At the DFT (r2SCAN) level, Cu2Al2SeTe3 in C2 shows a hole eff. mass (directional harmonic avg.) of 0.326 m0.
At the DFT (r2SCAN) level, K2CaI4 in I4/mmm shows a hole eff. mass (directional harmonic avg.) of 1.413 m0.